First-principles data

Within BEEF-vdW, on RPBE's structures, the Zr2Ge (112) surface (space group I4/mcm) is found to have an adsorption energy of H by BEEF-vdW of -0.97 eV.

Within BEEF-vdW, on RPBE's structures, the hexagonal NbSi2 (11-21) surface (slab: large) is found to have an adsorption energy of H by BEEF-vdW of -0.03 eV.